DFT results

* CoFeRh2 (I-4m2): DFT-r2SCAN density of states within about 0.2 eV of the Fermi level 1.057 states/eV per atom, mean Fermi velocity 2.622 10⁵ m/s, spin polarisation near the Fermi level 5.72 %, largest spin moment on one atom 3.085 μB
* MnRhCoGa (F-43m), (110) surface, 4.1 Å film: DFT-r2SCAN density of states within about 0.2 eV of the Fermi level 0.555 states/eV per atom, spin polarisation near the Fermi level -16.96 %, largest spin moment on one atom 4.210 μB
* AlY, thin (001)-oriented layer, ~11 Å thick, outermost Al replaced by Si: DFT-PBEsol density of states within about 0.2 eV of the Fermi level 0.912 states/eV per atom
* PdTi (P4/mmm): HISS density of states within about 0.2 eV of the Fermi level 0.897 states/eV per atom, mean Fermi velocity 4.663 10⁵ m/s